Calculated properties

| crystal | space group | theory | result |
|---|---|---|---|
| VMgLi2O4 | P2/m | HSE06 | computed bandgap energy 3.0 eV |
| Na2Cu(SO4)2·6H2O | P21/c | r2SCAN+U | magnetic moment on the copper atom 0.78 μ_B |
| SnVF4 | Cmmm | r2SCAN+U | formation energy from the elements -2.6 eV per atom |
| NpY2Cs2Se6 | C2/m | r2SCAN+rVV10 | valence-band separation Ev1 − Ev2 within the VBM spin channel 0.01 eV |
| SnAg2Ca8 | C2/m | r²SCAN | ε2 at 3 eV excluding the intraband (Drude) term 4.9; ε2 at 5 eV excluding the intraband (Drude) term 2.9 |
| ordered Sr0.8Ca0.2F2 | I4/m | r²SCAN | abs(CQ) for Ca 0.021 MHz; frequency of the uppermost Ca NQR line 0.004 MHz |
| Li2ZnC2O6 | R-3 | r²SCAN | computed bandgap energy 4.4 eV |
| Na2S2O6 | P-31m | r²SCAN | abs(CQ) for S 1.78 MHz; frequency of the uppermost S NQR line 0.892 MHz; principal component of the electric field gradient at the oxygen site 12.7 ×10²¹ V/m²; asymmetry parameter of the electric field gradient at O 0.23; abs(CQ) for O 7.85 MHz; frequency of the uppermost O NQR line 2.33 MHz |
| SnPu3Li3S8 | R-3m | HSE06 | computed bandgap energy 0.7 eV |
| Ba3Br2F4 | I4/mmm | r²SCAN | ab-plane hole mass 1.6 m₀ |
| Sc3Pd4Zn | R-3m | r²SCAN | mean atomic volume 17 Å³/atom |
| CaRhZnGa2 | I-4m2 | r²SCAN | 4p-projected electron count per Ga site in the occupied bands 2.7; occupied Ga 4p band center relative to the Fermi level -2.77 eV |
| Ti2FeCo3 | P-3m1 | r²SCAN | mean Ti Bader volume 9.5 Å³; mean Fe Bader volume 12.3 Å³; mean Co Bader volume 14.9 Å³ |
| MoPdPt6 | P4/mmm | r²SCAN | ε2 at 3 eV excluding the intraband (Drude) term 17; ε2 at 5 eV excluding the intraband (Drude) term 5.5 |
| IrNiHf4 | I422 | r²SCAN | computed band gap including spin-orbit coupling 0.00 eV |
| Ti2ON2 | P1 | HSE06 | computed bandgap energy 2.1 eV |
| CdI | P-3m1 | HSE06 | computed smallest direct band-gap energy Eg,dir 2.55 eV; computed band gap including spin-orbit coupling 2.41 eV; computed minimum direct band gap with spin-orbit coupling 2.41 eV |
| Sn2V3Ti3 | R32 | r²SCAN | mean Ti Bader volume 12.7 Å³; mean V Bader volume 15.2 Å³; mean Sn Bader volume 25.8 Å³ |
| Rh2MgSc4 | R-3m | r²SCAN | average interband ε₂ between 800 and 2500 nm 26 |
| ordered RuTe0.5Se1.5 | Pm | r2SCAN+rVV10 | CIELAB lightness 73; a* 1; b* 0.00; CIELAB chroma C* 1 |
| Zr2Co2Ga | Immm | r²SCAN | smallest cobalt–cobalt separation d_min 2.24 angstrom; NN Co–Ga separation 2.49 angstrom; NN Zr–Co separation 2.67 angstrom |
| hexagonal FeNaCs2F6 | R-3m | r2SCAN+U | NN Fe–F separation 1.95 angstrom; NN Na–F separation 2.25 angstrom; NN Cs–F separation 3.12 angstrom |
| orthorhombic BaSi2 | - | r2SCAN shifted to the HSE06 gap | RI (long-wavelength limit) 3.39; ε∞ 11.5; n at 589 nm 4.21; long-wavelength Δn 0.042; birefringence at a wavelength of 589 nm 0.736; energy at which direct absorption first reaches 1 per micrometre 1.43 eV |
| GaCoY2 | Amm2 | r²SCAN | principal component of the electric field gradient at the cobalt site 4.89 ×10²¹ V/m²; asymmetry parameter of the electric field gradient at Co 0.26; abs(CQ) for Co 49.7 MHz; frequency of the uppermost Co NQR line 10.6 MHz; principal component of the electric field gradient at the gallium site 8.50 ×10²¹ V/m²; asymmetry parameter of the electric field gradient at Ga 0.39 |